r²SCAN gives Hf at the Σ5 (210)[001] symmetric tilt grain boundary in bcc Mo (substituting on the most open Mo site, one solute atom per 0.89 nm²) (remark: this method missed its lab check) a segregation energy ΔE_seg from a bulk Mo substitutional site (negative if bound) of -0.57 eV.